Simulation summary

* tritellurium dichloride [P21/c]: r²SCAN+rVV10 mean electron mass 1.63 electron masses
* TlAuBr4 [C2/c]: r²SCAN+rVV10 field gradient Vzz at Br 57.10 10²¹ V/m², asymmetry η of the gradient at Br 0.06, quadrupole resonance frequency of ⁷⁹Br 213.2 MHz, quadrupole coupling of ⁷⁹Br 426.2 MHz
* Pb3InSe3Cl [R3m]: r²SCAN+rVV10 net moment 0.00 μB per atom
* RbNH2SO3 [Pbca]: r²SCAN energy of formation -1.24 eV per atom